Computed values

Within ωB97M-V//ωB97X-D3(BJ), gaseous FeCpMe(CO)2 (name: dicarbonyl(cyclopentadienyl)(methyl)iron) is found to have a Fe 3d share of the extra electron's orbital in the relaxed anion of 55 %, a C 2p share of the extra electron's orbital in the relaxed anion of 25 %, a C 2s share of the extra electron's orbital in the relaxed anion of 11 %, a O 2p share of the extra electron's orbital in the relaxed anion of 5 %, a share of the extra electron's orbital in the relaxed anion that lies outside the free atoms' occupied shells of 4 % and a root-mean-square radius of the extra electron's orbital in the relaxed anion of 1.7 Å.